Computed values

We ran DFT-PBEsol on Fe6CoNi5 [P2/m] (at 3 GPa) and found that its volume is 10.6 Å³ per atom.
When Ba2CaNb3O9 [P-3m1] is calculated with DFT-r2SCAN, the density of states within about 0.4 eV of the Fermi level is 0.247 states/eV per atom.
When ordered GaAsSe1.5Te1.5 [P2/m] (+1% uniaxial strain along [010]) is calculated with DFT-r2SCAN, the volume is 26.0 Å³ per atom.
We ran DFT (LDA) on InO [P41212] and found that its hole mass (harmonic mean over directions) is 8.359 m_e.